1. (001) clinopyroxene CaFeGe2O6 surface, slab thickness = 5.2 Å: r2SCAN meta-GGA magnetic moment 0.40 μB per atom
2. TaNb2W2Mo, (100) surface slab, ≈10-Å-thick layer with the outermost Mo substituted by Co, indices in the ordered crystal's lattice basis: r2SCAN meta-GGA magnetic moment 0.14 μB per atom
3. MnAu2Ga (space group Fm-3m), (110) surface, 4.5 Å film: optPBE-vdW magnetic moment 1.10 μB per atom
4. orthorhombic CuMnO2F2 (space group Cmmm): HSEsol magnetic moment 0.67 μB per atom
5. Fe5Co2 (space group R-3m), (0001) surface, 11.3 Å film: vdW-DF2 magnetic moment 2.26 μB per atom
6. tetragonal FePt4Ni3 (space group I4/mmm): GGA-PBEsol magnetic moment 0.83 μB per atom
7. (001) alpha-TeVO4 surface, slab thickness = 18.1 Å: r2SCAN meta-GGA magnetic moment 0.17 μB per atom
8. tetragonal TiNi3Al4 (space group I4/mmm): r2SCAN meta-GGA magnetic moment 0.19 μB per atom
9. tetragonal PrAsO4 (space group I4_1/a): PBEsol+U magnetic moment 0.33 μB per atom
10. Co2AlSi, (110) surface slab, ≈8-Å-thick layer with the outermost Al substituted by In, indices in the ordered crystal's lattice basis: vdW-DF-C09 (remark: doubtful: the smearing may have much effect on the result) magnetic moment 0.06 μB per atom
11. RuIr2Co2, (0001) surface slab, around 10 Å in thickness, indices relative to the ordered structure's axes: r2SCAN meta-GGA (remark: doubtful: the cell isn't fully relaxed) magnetic moment 1.23 μB per atom
12. monoclinic Fe2Pt2Ni3 (space group C2/m): BEEF-vdW magnetic moment 1.18 μB per atom
13. (110) tetragonal U2PtC2 surface (space group I4/mmm), slab thickness = 7.4 Å: GGA-PBEsol magnetic moment 0.58 μB per atom
14. (110) cubic Mn2IrAl surface (space group F-43m), slab thickness = 4.1 Å: PBEsol+SOC magnetic moment 2.10 μB per atom
15. RhCo3 (space group Pm-3m), (311) surface, 4.3 Å film: r2SCAN meta-GGA magnetic moment 1.78 μB per atom
16. Ni3Cu (space group P4/mmm), (110) surface, 3.5 Å film: r2SCAN meta-GGA magnetic moment 0.54 μB per atom